At the rev-vdW-DF2 level, the reaction TaH2(NH3)Cp2* → TaH2Cp2* + NH3* on N-terminated ε-TaN(10-11) (remark: this method missed its lab check; an adsorbate's ring lies on the surface, and has nearly left its metal) shows a reaction barrier measured from the adsorbed reactant of 0.71 eV.